{"formula": "bare W(110) versus amorphous Si3N4 with 4.3 NH2 and 4.3 NH per nm²", "case": "initial uptake of tetrakis(dimethylamido)hafnium after the inhibitor aniline (100 Pa; a layer with a one-molecule gap in each cell wherever it stays), precursor at 10 Pa", "xc": "transition-state theory on rev-vdW-DF2//r2SCAN+rVV10 (no better than guessing on published processes)", "remark": "this method missed its lab check on sticking probabilities; first steps on ideal surfaces, not a film's selectivity; one patch of a glass that a learned potential made; the slab has a lower form; this approach missed its lab check on selectivity; uptake on W(110) may be too high", "log10 of the relative uptake rate on W(110) versus Si3N4 at 150 °C": 3.5, "log10 of the relative uptake rate on W(110) versus Si3N4 at 250 °C": 4.9, "log10 of the relative uptake rate on W(110) versus Si3N4 at 350 °C": 5.8}